Within r2SCAN, an O atom (bonded to 2 In and 1 Ga; 3.09 Å from the defect) at interstitial H (charge -1; as a hydroxyl; nearest metals Ga at 2.4 Å, In at 2.8 Å, Ga at 2.9 Å, Ga at 3.1 Å and Ga at 3.4 Å) in In-Ga-O in the amorphous phase (In:Ga at. ratio 1:2) (remark: not checked against measurements; a learned potential made the glass; metals trap two of the electrons, and in HSE06 such forms are almost never as stable as charge +1; without the cell's charged background, about 0.2 eV higher per unit of positive charge; with the core hole its sign may differ) is found to have an initial-state O 1s binding-energy shift (relative to its element's mean in the defect-free film) of 0.21 eV and an initial-state O 1s binding-energy shift (relative to the same atom without the defect) of -0.03 eV. Within rev-vdW-DF2, *CH₂OH → *HCHO + *H on Ni₂Al₃(101̄1) (Al-terminated) is found to have a O-H distance in the transition state (breaking bond) of 1.36 Å, a magnitude of the transition state's imaginary frequency (rigid slab) of 1387 cm-1, a net Bader charge on the adsorbate in the transition state of -1.53 e and a zero-point correction to the forward barrier of -0.19 eV. the ligand redistribution SiF₄(g) + SiCl(CH₃)₃(g) → SiClF₃(g) + SiF(CH₃)₃(g) was studied in CCSD(T)//ωB97X-D3(BJ) (remark: not checked against measurements), where its activation enthalpy at 298 K (from separated reactants, singlet path) equals 170.4 kJ/mol. The (Mg(In) + Vac(P)) complex in zinc-blende InP (charge +1, spin 1/2, about C3v symmetry, nucleus: In with 3 P at 2.52 Å, with the most spin, mean of 3 alike) was studied in r²SCAN on HSE06 geometries (remark: this charge is never the stable one), where its net spin on the atom (in its Voronoi cell) equals 0.191 electrons. Within transition-state theory on r²SCAN+rVV10 with PBEsol's prefactor, a single Ti adatom at a close-packed step of Ta(110) (remark: this method missed its lab check on barriers; functionals disagree on its spin; the slab's magnetism may be an artefact) is found to have a rate per path of hopping on the terrace (25 °C) of 2.6e+09 s⁻¹, a rate per path of hopping on the terrace (100 °C) of 1e+10 s⁻¹, a rate per path of hopping on the terrace (250 °C) of 4.8e+10 s⁻¹ and a rate per path of hopping on the terrace (400 °C) of 1.1e+11 s⁻¹. A surface Hf atom (bonded to 6 O; 0.8 Å below the adsorbate-free surface's top heavy atom) beside intact adsorbed AlMe2Cl on bare monoclinic-phase HfO₂ (001) substrate (adsorbed at an areal density of 0.95/nm²) was studied in PBEsol ΔSCF on r²SCAN+rVV10 geometries (remark: its lab check passed, but had no case like this; the surface is metastable, as it has a lower form; a bond of the surface opens; less sure for a transition metal in a compound), where its core-level Hf 4f7/2 binding-energy shift (relative to the substrate's own line) equals 0.02 eV. Within PBEsol on HSE06 geometries, the (Ti(Zr) + Vac(O)) complex in monoclinic ZrO₂ (charge 0, spin 1, on the O site with 3 Zr at a mean 2.09 Å, about C1 symmetry, nucleus: O with 2 Zr at 2.03 to 2.09 Å and 1 Ti at 2.04 Å, 2.04 Å from the atom with the most spin) is found to have an isotropic ¹⁷O hyperfine coupling a of 2.69 MHz, an axial ¹⁷O hyperfine coupling b (A∥ = a + 2b) of -1.23 MHz, a quadrupole coupling eQVzz/h of ¹⁷O of 0.95 MHz and a net spin on the atom (in its Voronoi cell) of 0.033 electrons. Within PBEsol on HSE06 geometries, the (N(As) + Sn(Ga)) complex in zinc-blende GaAs (defect charge 0, electron spin 1/2, point symmetry close to C_3v) (remark: a mean over unlike nuclei or directions) is found to have a net spin on all the As atoms of 0.42 electrons, a net spin on all the Ga atoms of 0.25 electrons, a net spin on all the N atoms of 0.17 electrons and a net spin on all the Sn atoms of 0.16 electrons. Within HSE06 at r²SCAN's lattice, the (B(Ge) + Vac(Si)) complex in zinc-blende Si₀.₅Ge₀.₅ (ordered alloy, charge state +1, C_3v symmetry) is found to have a mean distance from B to 3 Si neighbours (for the defect's B, 64-site cell, one k-point) of 2.038 Å. the transition state of the gas-phase protolysis Ni(Me-amd)2 + HI → Ni(Me-amd)I + HMe-amd (singlet path, step 2 of 2; HMe-amd: N,N'-dimethylacetamidine, Me-amd: N,N'-dimethylacetamidinate) was studied in ωB97X-D3(BJ) (remark: spin-contaminated), where its Ni-N distance (bond that the reaction breaks) equals 1.98 Å, its Ni-N Mayer bond order (bond that the reaction breaks) equals 0.69, its H-I distance (bond that the reaction breaks) equals 2.59 Å, its H-I Mayer bond order (bond that the reaction breaks) equals 0.15, its Ni-I distance (bond that the reaction forms) equals 2.74 Å and its Ni-I Mayer bond order (bond that the reaction forms) equals 0.45. Within optB88-vdW//rev-vdW-DF2, HCOOH* → COOH* + H* on Cp-precovered Rh(211) (1.7 Cp/nm²) (periodic surface cell of 1.78 square nanometres) (remark: not checked against measurements; the search may have missed a lower arrangement of the layer) is found to have a reaction energy (each species adsorbed separately) of -0.65 eV. Within RPBE//rev-vdW-DF2, the reaction NiCp(NO)* → Ni(NO)* + (Cp)* on Ni-terminated δ-Ni2Si(100) (axes b < a < c) precovered with 5.7 CH3 per nm² (periodic surface cell of 1.05 square nanometres) (remark: the layer rearranges into a higher form than its reference, and a lower one may exist) is found to have an energy of the transition state relative to the gas-phase reactant of 1.93 eV.